When Al diffusion along the Σ7 (21-30)[0001] symmetric tilt grain boundary in hcp Ru is calculated with RPBE (remark: the same calculation in r2SCAN missed its lab check), the E_seg relative to the most stable bulk Ru site (negative = bound) is -0.72 eV.